single O vacancy near where noncrystalline Al2O3 meets the (11-20) face of ZnO, site in the amorphous Al2O3 film, 4.2 Å off interface 2, CN = 3 (Al)
functional: DFT (r2SCAN)
remark: one site in one model; shallow levels aren't counted; a lower structure may be missing
stable charge across the gap of ZnO: 2 e